GaZr2MoN5 in P3, trigonal by r²SCAN -> net magnetization 0.00 μB/atom
VRuAs in F-43m, cubic by r²SCAN -> cell volume per atom 15.8 A^3/atom